Calculated properties

At the SevenNet-0 (machine-learned potential) level, In5BP3Sb3 (P3m1) shows a bulk modulus K of 47 GPa.

According to DFT (PBEsol), filled beta-cristobalite-type CsTaN2 (Fd-3m) has a bulk modulus K of 109 GPa.

According to PET-OMat-S (machine-learned potential), Ti3Pt2Si4 (P3m1) has a bulk modulus K of 121 GPa.

At the HSE06 hybrid DFT level, Ba2HfO4 (I4/mmm) shows a bulk modulus K of 119 GPa.

According to MACE-MPA-0 (machine-learned potential), TiPbSr2O6 (P4mm) (remark: doubtful: it relaxed to a cell whose proportions differ from the given one's by over 8%) has a bulk modulus K of 76 GPa.

At the DFT (PBEsol) level, face-centered cubic Ti shows a bulk modulus K of 114 GPa. Experimentally, Ti (P63/mmc) has a bulk modulus of 105.1 GPa (isothermal).

At the DFT (PBEsol) level, Tl2CaAs2 (P6_3/mmc) shows a bulk modulus K of 43 GPa.

According to SevenNet-0 (machine-learned potential), Tl3RbI4 (Cmmm) has a bulk modulus K of 12 GPa.

According to HSE06 hybrid DFT, Pt3OsY2Si4 (P-4m2) has a bulk modulus K of 182 GPa.

At the rev-vdW-DF2 level, CdI2-type NiO2 (C2/m symmetry prior to optimization) shows a bulk modulus K of 74 GPa.

According to DFT (PBEsol), IrAg7 (Fm-3m) (on the lattice of IrPd7) has a bulk modulus K of 259 GPa.

At the DFT (PBEsol) level, La6C2BiSb (Fm-3m) shows a bulk modulus K of 68 GPa.

According to Stillinger-Weber (force field), ordered Cd0.5Hg0.5Se0.25Te0.75 (P3m1) has a bulk modulus K of 45 GPa.

According to MACE-MPA-0 (machine-learned potential), Ga7Ti3 (C2/m) has a bulk modulus K of 108 GPa.

At the DFT (PBEsol) level, Ba4CuAuSi6 (Fmm2) shows a bulk modulus K of 61 GPa.

According to MACE-MPA-0+D3(BJ) (machine-learned potential), AlRbAsH (P6_3mc) has a bulk modulus K of 38 GPa.